Simulation summary

We ran r2SCAN+rVV10 on triclinic C₁₈H₁₆CoN₁₄O₂ (P1̄) and found that its absolute value of the nuclear quadrupole coupling constant of oxygen is 8.56 MHz and its highest zero-field quadrupole resonance frequency of the O nuclei is 2.36 MHz.

When rhombohedral Ti₄Pd₂Zn (R3̄m) is calculated with DFT (r2SCAN), the absolute value of the nuclear quadrupole coupling constant of zinc is 0.706 MHz and the highest zero-field quadrupole resonance frequency of the Zn nuclei is 0.212 MHz.